Calculated properties

1. w-BAs, neutral boron-on-arsenic antisite, cell size N_atoms = 36: DFT-PBE mean outward shift of the defect site's first shell of neighbours -0.248 Å, largest shift of a host atom 0.256 Å
2. tetragonal Pd2Si (I4/mmm), cadmium on the palladium site, (001)-oriented, in-plane biaxial strain of +1.5%, 1 of 16 sites doped: MS2 (remark: doubtful: it includes the strain energy of another functional's geometry) substitution energy 2.16 eV
3. trigonal GaAlAsSb (P3m1): PET-MAD-S 1.6 (machine-learned potential) volume 26.2 Å³/atom
4. cubic Mg3ZnO4 (Pm-3m): HSE06@PBE calculated widest gap near the Fermi level 4.202 eV, calculated gap between filled and empty levels 4.202 eV
5. tetragonal SrCaPBr (P4/mmm): DFT-PBEsol lattice constant a 4.330 Å, lattice constant c 5.847 Å, density 3.615 g/cm³, mean distance to the nearest neighbour 2.923 Å, shortest distance between two atoms 2.923 Å
6. rock-salt SnTe, (001) slab, slab thickness = 15.7 Å: LDA (VWN) calculated band gap 0.23 eV; vs expt.: bulk SnTe (NaCl type, Fm-3m): band gap = 0.18 eV (at L)
7. orthorhombic MgZnO2 (Pmc21), (010) slab, slab thickness = 5.6 Å: DFT-PBEsol ionization energy 5.44 eV
8. monoclinic HfTiGeSi3 (C2), (100) slab, slab thickness = 8.6 Å: DFT-PBEsol density of states within about 0.2 eV of the Fermi level 0.463 states/eV per atom
9. cubic Na3AgIn2 (Fd-3m), gold on the silver site, 1-in-4 replacement: rev-vdW-DF2 (remark: doubtful: it includes the strain energy of another functional's geometry) substitution energy -0.52 eV
10. tetragonal BaSrZr2O6 (P4/mmm): SevenNet-0+D3(BJ) (machine-learned potential) volume 14.9 Å³/atom
11. HgZn3S4 (Cm), (010) surface, 5.9 Å film: HSE06@PBE electron affinity 3.73 eV
12. rhombohedral NbSTe (R3m), nanosheet, 1-layer: optB86b-vdW density of states within about 0.2 eV of the Fermi level 1.136 states/eV per atom
13. InSe, Ge substituting for In in a sheet, 1 in 24: DFT-PBE (remark: doubtful) net spin moment of the cell 0.500 μB, largest spin moment on one atom 0.095 μB
14. rock-salt ZnO (Fm-3m): DFT-PBE static permittivity 30.2; vs expt.: ZnO (P63mc): static permittivity = 8.5 (300 K)
15. rhombohedral NaMoSO (R3m), (11-20) slab, slab thickness = 4.6 Å: DFT-PBEsol (remark: doubtful: the cells may differ in a second way, such as a distortion that only some of them made, so their differences needn't come from the stated change) density of states within about 0.2 eV of the Fermi level 0.468 states/eV per atom
16. hexagonal WMoS2Te2 (P-6m2), chlorine on the sulfur site, 1-in-8 replacement: rev-vdW-DF2 calculated gap between filled and empty levels 0.000 eV
17. W3AlC2 (P63/mmc), Cr substituting for W (3-fold site), 16.7% Cr: DFT-PBEsol lattice constant a 3.004 Å, lattice constant c 18.38 Å, mean distance from the doped site to its 3 nearest neighbours 1.911 Å, change in volume per atom -2.841 %
18. SrC2-I, (110) slab, slab thickness = 14.6 Å: DFT-r2SCAN electron affinity 2.83 eV
19. wurtzite CdSe (P63mc), (10-10) surface, 3.7 Å film: HSE06@PBE ionization energy 6.13 eV; vs expt.: CdSe (P63mc): ionisation energy = 6.65 eV
20. monoclinic MoCrSi2 (P21): DFT (LDA) calculated band gap 0.00 eV
21. trigonal Ge3N4 (P31c), carbon on the nitrogen site (site 4 of 4), 1-in-16 replacement: DFT-PBEsol net spin moment of the cell 1 μB, largest spin moment on one atom 0.251 μB
22. hexagonal Hf4Sn3 (P6/mmm): PET-OMat-S (machine-learned potential) volume 22.3 Å³/atom
23. tetragonal NaKH2 (P4/mmm): RPBE calculated band gap 2.70 eV
24. Ga2Al2P3As (Cm), (010) surface, 9.8 Å film: HSE06@PBE ionization energy 5.84 eV